Computed values

CaHfSb2 (Cm)
functional: r²SCAN+rVV10
DOS near EF (about ±0.4 eV): 0.247 states/eV per atom

Rh4Mg3CaN4 (No. 121)
functional: DFT-HSE06
DOS near EF (about ±0.4 eV): 0.295 states/eV per atom
energy relative to the composition-weighted average of CaRhN and MgRhN in their P42/mmc forms: 7.301 meV per atom

AgPt4 (No. 12)
functional: optB88-vdW
DOS near EF (about ±0.4 eV): 1.189 states/eV per atom

In2CdY (No. 12)
functional: DFT-r2SCAN
DOS near EF (about ±0.4 eV): 0.348 states/eV per atom
maximum zone-centre vibrational frequency of the computational cell: 174.0 cm^-1

RuMnLaP2 (No. 119)
functional: DFT-r2SCAN
DOS near EF (about ±0.4 eV): 0.650 states/eV per atom

Zr3GaSc2N6 (No. 12)
functional: DFT (LDA)
DOS near EF (about ±0.4 eV): 0.247 states/eV per atom

TiBaP2 (No. 12)
functional: DFT (LDA)
DOS near EF (about ±0.4 eV): 0.371 states/eV per atom

TaZr2Se4Te2 (No. 12)
functional: DFT-HSE06
DOS near EF (about ±0.4 eV): 0.312 states/eV per atom

GaInFeMn (No. 47)
functional: DFT-HSE06
DOS near EF (about ±0.4 eV): 0.290 states/eV per atom
spin polarization P close to the Fermi level: -4.81 %
max. atomic spin moment ms: 4.183 μ_B

Ti3ZrHf2N6 (No. 12), at 12 GPa
functional: HSEsol+SOC
DOS near EF (about ±0.4 eV): 0.292 states/eV per atom

Ag4Zr (No. 87)
functional: DFT-PBEsol
DOS near EF (about ±0.4 eV): 0.469 states/eV per atom

TaCs2F4 (No. 69)
functional: SCAN+rVV10
DOS near EF (about ±0.4 eV): 0.742 states/eV per atom